At the HSE06 hybrid DFT level, the (11-20) surface of Ga3N2P (space group P3m1) (8.5 Å film) shows a calculated band gap of 1.3 eV.
At the DFT-LDA level, Zr substituting for Ta in Li2TaBiO6 (space group R3) (1 in 7) (remark: doubtful) shows a net spin moment of the cell of 0.017 μB and a largest spin moment on one atom of 0.001 μB.
At the r2SCAN meta-GGA level, antimony replacing silicon (SbSi) (site 5 of 7) in GeSi15 (space group R3) (1/30 substitution) shows a substitution energy of 0.7 eV.
At the BEEF-vdW level, the Ta2Nb3Ru(010) surface (space group Cmmm) (film thickness 6.8 Å) shows a calculated band gap of 0.0 eV.
According to WC, Cd substituting for Zn in Cu4Zn3 (space group R-3) (1 in 12) (remark: doubtful: it includes the strain energy of another functional's geometry) has a substitution energy of 0.6 eV.
At the r2SCAN meta-GGA level, arsenic replacing copper (AsCu) in delafossite LaCuO2 (space group R-3m) (1/8 substitution) (remark: doubtful: differences from other cells or methods may come from unequal k-meshes, smearings or other settings) shows a largest spin moment on one atom of 0.444 μB.
According to DFT-LDA, PbCdSn2S4 (space group Pm) (remark: doubtful: it includes the strain energy of another functional's geometry) has an energy of formation of -0.5 eV/atom.
At the r2SCAN meta-GGA level, the Co5CuAl6(010) surface (space group Cmmm) (film thickness 12.1 Å) (remark: doubtful: it includes the strain energy of another functional's geometry) shows a surface energy of 2.2 J/m2.
According to GGA-PBEsol, a neutral nickel antisite on the silicon site (NiSi) in CaNi3Si2 (space group P6/mmm) (36-site supercell) has a density of states within about 0.4 eV of the Fermi level of 0.548 states/eV per atom.
At the DFT-LDA level, the Ag3Cu2(110) surface (space group P4mm) (film thickness 6.1 Å) (remark: doubtful) shows a density of states within about 0.2 eV of the Fermi level of 0.266 states/eV per atom.
At the r2SCAN meta-GGA level, the Mo6Ni7(10-11) surface (space group R-3m) (film thickness 8.0 Å) shows a mean distance to the nearest neighbour of 2.419 Å, a distance between the film's outermost nuclei of 7.376 Å and a shortest distance between two atoms of 2.314 Å.
According to rev-vdW-DF2, a freestanding sheet of CdCl2 (cadmium dichloride) (space group R-3m) (thickness of 2 layers) has an electron affinity of 4.5 eV.
According to r2SCAN meta-GGA, Cu7Ag (space group P-6m2) has a density of states within about 0.4 eV of the Fermi level of 0.323 states/eV per atom and an energy of mixing from Ag and Cu in the P63/mmc structure of 62.59 meV/atom.
At the HSE06 hybrid DFT level, a (10-10)-oriented film of Ca2MgRh3 (around 10 Å in thickness, indices relative to the ordered structure's axes, outermost Ca exchanged for La) shows a density of states within about 0.2 eV of the Fermi level of 0.429 states/eV per atom.
At the GGA-PBEsol level, MgZnSeTe (space group R3m) shows an elastic constant C44 of 14.34 GPa, a Poisson's ratio (Hill average) of 0.333, a longitudinal speed of sound in a polycrystal of 4.015 km/s, a transverse speed of sound in a polycrystal of 2.008 km/s and an elastic Debye temperature of 222.9 K.
According to r2SCAN meta-GGA, the (110) surface of FeSi (space group Pm-3m) (9.7 Å film) has a mean distance to the nearest neighbour of 2.330 Å, a distance between the film's outermost nuclei of 7.826 Å and a shortest distance between two atoms of 2.304 Å.
At the PBEsol+SOC level, the neutral oxygen vacancy (VO) (site 1 of 4) in NaCu2H2Se2O10 (space group C2/m) (34-site supercell) (remark: doubtful: the moment doesn't fit the electron count, so bands are partly filled on this k-mesh) shows a net spin moment of the cell of 1.034 μB, a largest spin moment on one atom of 0.259 μB and a largest orbital moment on one atom, in size of 0.012 μB.
According to DD-RSH-CAM, Hf4Te3SH4Br4 (space group R3m) has a calculated band gap of 2.3 eV.
According to HISS, CoPd4Al5 (space group P4/mmm) has a calculated band gap of 0.0 eV.
At the HSEsol level, the (100) surface of CdZn2SeTe2 (space group I-4m2) (8.6 Å film) shows a calculated band gap of 2.1 eV.
At the MVS level, the In2VO5(001) surface (space group Cmcm) (film thickness 10.3 Å) shows an electron affinity of 4.3 eV.
According to rev-vdW-DF2, Ge6TeSe3S2 (space group P1) has a hole mass (harmonic mean over directions) of 0.198 m_e and an energy of mixing from Ge6TeSe5 and Ge6TeS5 in the Cm structure of 2.026 meV/atom.
According to HISS, the Cd4MnS4Se(100) surface (space group I-4) (film thickness 4.6 Å) has an ionization energy of 6.9 eV.
According to SevenNet-l3i5 (machine-learned potential), niobium gallium carbide MAX phase has a volume of 15 Å³/atom.